ωB97M-V/SMD//B3LYP-D4 gives the second transition state in the aqueous oxidation of the Si-Si bond of Si(SiH3)(PH2)(OH)-SiH3 (a cluster model of silicon with phosphorus) by H2O2 (3 further explicit waters, etchant at 1 mol/L, multistep oxidation; at this point: Si-O forms, Si-Si breaks, O-O breaks and 2 H transfers) a Si(central)–Si(leaving) Wiberg index of 0.74, an intrinsic atomic orbital (IAO) charge on the Si center of 0.80 e and an IAO partial charge of the leaving silicon atom of 0.29 e.
ωB97M-V/SMD//B3LYP-D4 predicts that the first transition state in the aqueous cleavage of the Si-Si bond of Si(SiH3)3-SiH3 (a cluster model of silicon) by HF2⁻ (3 further explicit waters, etchant at 1 mol/L, associative path; at this point: Si-F forms and 2 H transfers) has a Si(central)–Si(leaving) Wiberg index of 0.97, an intrinsic atomic orbital (IAO) charge on the Si center of 0.11 e, an IAO partial charge of the leaving silicon atom of 0.40 e and a bond order (Wiberg) of the nascent Si–F bond of 0.19.